scalar-relativistic MP2 run on neutral Co atom interacting with a neutral Cd atom in vacuum, lowest electronic state found, relative to the separate atoms (remark: not checked against measurements; less sure, as one determinant describes the pair poorly) finished: V(r = 1.3 Å) = 40.42 eV, V(r = 1.4 Å) = 26.86 eV
r2SCAN+rVV10 run on SrTiO3 in its perovskite form, (111) film clamped to the lattice of SrRuO3, space group Cc (remark: not checked against measurements) finished: effective coordination number (ECoN) of Ti = 5.9, largest Ti displacement magnitude u_max from ideal positions = 0.07 angstrom, largest O displacement magnitude u_max from ideal positions = 0.12 angstrom
HSE06 on r2SCAN geometries run on amorphous In2O3, O atom (bonded to 4 In; 3.29 Å from the defect) at an O vacancy holding two H (charge 0; as two H on metals; the missing O was bonded to 4 In; nearest metals In at 2.0 Å, In at 2.1 Å, In at 2.9 Å, In at 3.2 Å and In at 3.6 Å) (remark: such values missed their lab check; a learned potential made the glass; the structure isn't a minimum in HSE06) finished: C_Q (e²qQ/h) of ¹⁷O = 3.04 MHz
PBEsol on HSE06 geometries run on 3C-SiC (F-43m), vacant silicon site, 3C polytype, charge +1, spin 1/2, about C2v symmetry, nucleus: Si with 4 C at 1.87 to 1.90 Å, 3.72 Å from the atom with the most spin, mean of 2 alike (remark: a lower, rearranged state exists; the state is in doubt; may be spin-contaminated) finished: atomic spin population (Voronoi partitioning) = -0.002 electrons
PBEsol (partly with r2SCAN force constants) + T-matrix and Boltzmann transport run on alpha-Al2O3, fluorine replacing oxygen, charge +1, no free-carrier scattering, averaged over directions (remark: the same calculation in r2SCAN missed its lab check on dopants that give free carriers; the defect's scattering is probably a little low) finished: k_L (300 K, defect conc. 1e17 cm⁻³) = 36.5 W/(m·K), lattice component of the thermal conductivity at 300 K with 1 × 10¹⁸ defects per cm³ = 36.4 W/(m·K), κ_ph (T = 300 K, n_def = 1 × 10¹⁹ cm⁻³) = 36.2 W/(m·K), κ_ph (T = 300 K, N_def = 1 × 10²⁰ cm⁻³) = 34.2 W/(m·K), k_L (300 K, defect conc. 1e21 cm⁻³) = 25.3 W/(m·K)
r2SCAN+rVV10 run on P21/c monoclinic phase of ZrO2 with Sc dopants at 6.25% of cation sites and charge-neutralizing O vacancies at 1.56% of sites, clamped to the polar phase's (001) plane at +2% biaxial strain, in its own lowest orientation, one quasi-random Zr30Sc2O63 cell (remark: not checked against measurements) finished: energy difference from the polar Pca2_1 film, E − E_film(Pca2_1) = -66.3 meV per formula unit
rev-vdW-DF2 run on cyclo[C(CHC)CHCHCHCH](ads) on Mo(110) (remark: this method missed its lab check) finished: energy of formation from CH4(g) and H2(g) = 5.25 eV
r²SCAN run on Si, copper on a lattice site, net spin 1 μB at charge 0 and 0 μB at charge -1 (remark: the spin is unsure; the carrier changes its orbital on the way; other motions may carry the capture; such barriers missed their lab check, and real ones can be far lower) finished: E_b (Marcus), electron capture, q = 0 = 0.56 eV, Marcus-theory energy barrier to hole capture, initial charge -1 = 0.21 eV
RPBE//r2SCAN+rVV10 run on fluorinated β-Ga2O3(010) with 11.6×10¹⁴ F/cm², reaction Ga* + F* + CH3COOH(g) → Ga(CH3COO)* + HF(g) at a top Ga atom (originally bonded to 3 F and 2 O), 1.37 nm² cell (remark: not checked against measurements; the surface is metastable, as it has a lower form) finished: ligand uptake energy (negative = exothermic) = -0.54 eV
r²SCAN run on amorphous indium zinc oxide with an atomic In:Zn ratio of 1:5, In atom (bonded to 5 O; to 6 O without the defect; 2.17 Å from the defect) at an O vacancy (charge 0; the missing O was bonded to 1 In and 3 Zn; nearest metals Zn at 1.7 Å, Zn at 1.8 Å, Zn at 2.1 Å, In at 2.2 Å and Zn at 2.9 Å) (remark: not checked against measurements; a learned potential made the glass; it may ionize in a larger cell; with the core hole its sign may differ) finished: In 1s binding energy shift without final-state effects, relative to the In average in the defect-free film = 0.51 eV, initial-state In 1s core-level binding energy shift relative to the same atom in the defect-free structure = 0.51 eV
r²SCAN run on bare, step-free MnP-type IrSi(001) surface with Si as the terminating layer, cut with its top layer 0.89 Å above the next (Ir) layer, primitive surface cell (remark: not checked against measurements) finished: probability of electron reflection into another band = 0.20
optB88-vdW//rev-vdW-DF2 run on adsorbed CHCCHCCHCHO on Ru(0001) (remark: the same calculation in rev-vdW-DF2 missed its lab check on binding energies) finished: Gibbs adsorption energy within the harmonic approximation at 200 °C and 10 Pa = -4.37 eV, Gibbs adsorption energy within the harmonic approximation at 300 °C and 10 Pa = -4.02 eV, Gibbs adsorption energy within the harmonic approximation at 400 °C and 10 Pa = -3.67 eV
HSE06 on r2SCAN geometries run on InGaZnO4 in a low-density amorphous state at 5.53 g/cm³, O atom (bonded to 2 In and 1 Ga; 2.78 Å from the defect) at an O vacancy (charge +2; the missing O was bonded to 2 In and 2 Ga; nearest metals In at 2.3 Å, Ga at 2.5 Å, In at 2.6 Å, Ga at 3.0 Å and Ga at 3.3 Å) (remark: such values missed their lab check; a learned potential made the glass) finished: C_Q (e²qQ/h) of ¹⁷O = 5.91 MHz
RPBE//rev-vdW-DF2 run on the reaction 2 RuCp2(g) + 3 SiH3CH3(g) → Ru2Si3(s) + 23/2 C2H2(g) + 15/2 H2(g) (remark: this method missed its lab check, putting depositions too far uphill) finished: ΔE_elec of reaction = 22.22 eV, free energy of reaction, ΔG_r, at 200 °C and a partial pressure of 1 bar for each gas = 10.65 eV, free energy of reaction, ΔG_r, at 300 °C and a partial pressure of 1 bar for each gas = 8.58 eV, free energy of reaction, ΔG_r, at 400 °C and a partial pressure of 1 bar for each gas = 6.48 eV
RPBE//r2SCAN+rVV10 run on AlN(10-10) clean surface, reaction N2H4(g) → N2H3* + H* (dissociative adsorption; N2H3 goes to the Al atom and H to the N atom) at two bonded surface atoms (bare Al and bare N), 1.23 nm² cell (remark: r2SCAN+rVV10 missed its lab check on barriers) finished: surface reaction barrier from the adsorbed reactant, E_act = 0.47 eV, saddle-point energy relative to the separated reactants = -1.33 eV, activation energy for the back reaction = 1.45 eV
r2SCAN+rVV10 on rescaled r2SCAN geometries run on V (Im-3m), H trapped at a vacancy, H next to 5 V, including the vacancy's formation, H taken from H2 gas (remark: not checked against measurements; run without spin, though r2SCAN would give the crystal moments) finished: solution energy without ZPE correction = 1.86 eV, impurity solution energy after r2SCAN zero-point correction = 1.91 eV
rev-vdW-DF2 run on loss of one H atom from adsorbed CH3CH(CH3)NCCH3 to the surface, forming CH3C(CH3)NCCH3* and H*, on Si-terminated CoSi2(111) (remark: this method missed its lab check) finished: E_TS − E_IS, with the adsorbed reactant as initial state = 1.22 eV
rev-vdW-DF2 run on the reaction RuCl(CO)2* → Ru(CO)2* + Cl* on Ru/Si-terminated CsCl-type RuSi(110) (remark: this method puts whole depositions too far uphill) finished: ΔE of reaction with adsorbates at infinite separation = 0.32 eV
r2SCAN+rVV10 run on lone Bi atom on a substrate-free pristine 1T-TiS2 single layer, where it lands, in a periodic sheet of 48 atoms finished: work function of the atom-bearing side = 4.70 eV
r²SCAN run on Σ21 (541)[-111] symmetric tilt grain boundary in fcc Ir (remark: this method missed its lab check) finished: γ_GB = 1.904 J m⁻², V_exc per unit area = 0.36 angstrom
r2SCAN on HSE06 geometries run on β-Si3N4, vacant silicon site, charge 0, spin 1, about Cs symmetry, nucleus: N with 3 Si at 1.77 Å, 3.14 Å from the atom with the most spin finished: ¹⁴N NQCC = -2.40 MHz, atomic spin population (Voronoi partitioning) = 0.040 electrons
binary-encounter-Bethe (BEB) theory on Hartree-Fock orbitals with an ωB97M-V threshold run on gaseous Al(OH2), name: aquaaluminium (remark: not checked against measurements; a structure keeps a stray imaginary mode) finished: maximum total electron ionization cross section σ_max = 8.56 Å², energy of the electron-impact ionisation cross-section maximum = 38 eV
ωB97M-V//ωB97X-D3(BJ) run on the gas-phase dissociative ionization e⁻ + MoCl4(NH2) → MoCl4 + NH2⁺ + 2 e⁻ (remark: not checked against measurements) finished: thermochemical threshold at 0 K = 13.15 eV
ωB97M-V//ωB97X-D3(BJ) run on gaseous AlH3(NH3), name: amminetrihydridoaluminium (remark: not checked against measurements) finished: vertical ionization energy = 10.03 eV, ionization energy (adiabatic) = 8.90 eV